Simulation summary

With LDA, we obtain for titanium hafnium tantalum selenide (TiHfTaSe6) [P3m1] a calculated bandgap of 0.00 eV.
With optB88-vdW, we obtain for C14H8S2 [P21/c] (at 2 GPa) a calculated bandgap of 2.44 eV.
Calculations on Pb5MgSe3Te3 [P3m1] (-4.5% biaxial strain in the (11-20) plane) with r2SCAN0 yield a calculated bandgap of 1.18 eV.
Calculations on Ba3ZnP2O [P4/mmm] with evGW@r2SCAN yield a calculated bandgap of 1.67 eV.
Calculations on RbCdCl2Br [P4/mmm] (under uniaxial strain of +2% in the [001] direction) with HSE06 yield a calculated bandgap of 2.66 eV.
Calculations on CaPbZn2O2S2 [P3m1] (lattice fixed to that of SrPbZn2O2S2) with HSE06 yield a calculated bandgap of 3.26 eV.
Calculations on C16H11IS [P1] with HSE06+D3 yield a calculated bandgap of 2.33 eV.
Calculations on strontium sulfide (SrS3) [Aea2] with r2SCAN yield a calculated bandgap of 1.36 eV.
With LDA, we obtain for orthorhombic I [Cmce] a calculated bandgap of 0.31 eV. Experiment gives it a band gap of 1.35 eV (electrical and photoconductivity measurements).
Calculations on B7N5P2 [I-4m2] with PBEsol yield a calculated bandgap of 0.49 eV.
Calculations on Sr3ZnBi2O9 [P-3m1] with r2SCAN yield a calculated bandgap of 0.00 eV.
Calculations on Zr4Pt4SnGeSi2 [Pm] (+2.4% [001] uniaxial strain, lateral dimensions fixed) with evGW@r2SCAN yield a calculated bandgap of 1.43 eV.
Calculations on CrSCl [Pmmn] with HSE12 yield a calculated bandgap of 2.38 eV.
With PBEsol+SOC, we obtain for molybdenum indium oxide (MoInO4) [Cmmm] (remark: doubtful: the gap is so narrow that the bands may be crossed or inverted) a calculated bandgap of 0.04 eV.
Calculations on Pt4P2O9 [Pnma] with r2SCAN yield a calculated bandgap of 0.35 eV.
Calculations on lanthanum platinum germanide (LaPt2Ge2) [I4/mmm] with HSE06 yield a calculated bandgap of 0.00 eV. Measurements on LaPt2Ge2 (P21/c) find a band gap of 0 eV (a metal, no gap).